DFT results

[r²SCAN] MgRh2Al [Fm-3m]: V/N = 13.8 Å³/atom
[LDA] hcp rhodium metal, under 4 GPa (remark: doubtful): Fermi-surface average of vF = 4.107 10⁵ m/s
[r2SCAN+D3(BJ)] LaSrSi2 [Cmcm]: V/N = 26.5 Å³/atom
[r²SCAN] nickel carbodiimide (NiCN2) [R-3m], -1.5% equibiaxial strain in (0001): calculated E_gap = 1.42 eV